DFT results

crystal  space group  method  E_f [eV/atom]
La3Al2  Immm  PBEsol  -0.31
Cs2SiCl6  Fm-3m  r²SCAN  -1.79
AgInSb2  Pmm2  r²SCAN  0.23
PtRhAl2  Fm-3m  PET-OMAD-S (machine-learned potential)  -0.99